When C-site As at the (111) ISF in silicon carbide [F-43m] (charge state +1) is calculated with PBEsol on rescaled r²SCAN geometries (VASP) (remark: not checked against measurements; uncertain by about 0.01 eV from the potential step across the fault), the dopant segregation energy at the site closest to the fault plane, taken from the side of the polar fault with the lower dopant energy, negative values meaning segregation is favored is 0.129 eV and the minimum segregation energy over sites near the planar fault, for the side of the polar fault on which the defect has the lower energy, negative if bound to the fault is -0.042 eV.